Simulation summary

Nd3NiGa10 in Pmmm
functional: DFT (r2SCAN)
ΔH<sub>f</sub>: -0.64 eV atom⁻¹

AgBa<sub>2</sub>Bi<sub>4</sub>Pt<sub>3</sub> in P-4m2
functional: r2SCAN+rVV10
imaginary part of the dielectric constant due to interband transitions at 0.5 eV: 57
imaginary part of the dielectric constant due to interband transitions at 0.75 eV: 37
imaginary part of the dielectric constant due to interband transitions at 1 eV: 24
imaginary part of the dielectric constant due to interband transitions at 1.25 eV: 22
imaginary part of the dielectric constant due to interband transitions at 1.5 eV: 19
imaginary part of the dielectric constant due to interband transitions at 2 eV: 10

CuNiPd<sub>2</sub> in Fm-3m
functional: DFT (r2SCAN)
ε′(633 nm): -14
dielectric loss factor ε″ at 633 nm wavelength: 21

AlAu<sub>2</sub> in Pnma
functional: DFT (r2SCAN)
mean Bader charge on gold atoms: -0.99 e
mean Bader charge on aluminum atoms: 1.98 e